Q: What does HSE12s give for a thin film exposing the (110) face of TiRu2Ni3Al4 (thickness ≈ 8 Å, Ag substituted for the outermost Al)?
A: The density of electronic states g(E) within roughly 0.2 eV on either side of the Fermi level is 0.415 states/eV per atom.

Q: What does DFT-r2SCAN give for the (001) surface of LaAuZn2 (space group Cmcm) (6.8 Å film)?
A: The density of electronic states g(E) within roughly 0.2 eV on either side of the Fermi level is 0.526 states/eV per atom.

Q: What does DFT-PBEsol give for the (100) surface of Np2Ni2In (space group P4/mbm) (3.5 Å film) (remark: not the ground state)?
A: The density of electronic states g(E) within roughly 0.2 eV on either side of the Fermi level is 3.615 states/eV per atom and the spin polarisation near the Fermi level is 84.40 %.

Q: What does DFT-PBEsol give for a thin film exposing the (100) face of La3Ir (thickness ≈ 11 Å, Ce substituted for the outermost La)?
A: The density of electronic states g(E) within roughly 0.2 eV on either side of the Fermi level is 2.010 states/eV per atom, the spin polarisation near the Fermi level is 33.77 % and the maximum local spin moment is 0.840 Bohr magnetons.

Task: estimate the TASK result for the AgSn2Bi(0 0 1) surface (space group No. 11) (slab thickness = 11.1 Å).
Answer: density of electronic states g(E) within roughly 0.2 eV on either side of the Fermi level 0.348 states/eV per atom

Task: estimate the DFT-PBEsol result for Ru2IrCo4 (space group No. 160).
Answer: density of electronic states g(E) within roughly 0.2 eV on either side of the Fermi level 1.278 states/eV per atom, spin polarisation near the Fermi level -24.18 % and maximum local spin moment 1.597 Bohr magnetons

Task: estimate the DFT (LDA) result for the rocksalt InAs(1 1 0) surface (space group No. 225) (slab thickness = 16.0 Å).
Answer: density of electronic states g(E) within roughly 0.2 eV on either side of the Fermi level 0.614 states/eV per atom

Q: What does DFT-PBEsol give for RuCoNi2 (space group No. 166)?
A: The density of electronic states g(E) within roughly 0.2 eV on either side of the Fermi level is 1.351 states/eV per atom, the mean Fermi velocity ⟨v_F⟩ is 2.860 10⁵ m/s, the spin polarisation near the Fermi level is -34.21 % and the maximum local spin moment is 1.712 Bohr magnetons.

Q: What does DFT-PBEsol give for the Hf3Rh2NiGa3(10-10) surface (space group No. 189) (slab thickness = 18.4 Å)?
A: The density of electronic states g(E) within roughly 0.2 eV on either side of the Fermi level is 0.599 states/eV per atom.

Q: What does HSE12s+SOC give for V2MoPd (space group No. 123)?
A: The density of electronic states g(E) within roughly 0.2 eV on either side of the Fermi level is 0.970 states/eV per atom and the mean Fermi velocity ⟨v_F⟩ is 2.973 10⁵ m/s.

Q: What does DFT-PBEsol give for a thin film exposing the (10-10) face of TaMoFe4 (thickness ≈ 8 Å)?
A: The density of electronic states g(E) within roughly 0.2 eV on either side of the Fermi level is 1.390 states/eV per atom, the spin polarisation near the Fermi level is -9.37 % and the maximum local spin moment is 2.226 Bohr magnetons.

Task: estimate the r²SCAN+SOC result for the ordered W0.75Mo0.25C(1 0 0) surface (space group No. 44) (slab thickness = 5.8 Å).
Answer: density of electronic states g(E) within roughly 0.2 eV on either side of the Fermi level 0.519 states/eV per atom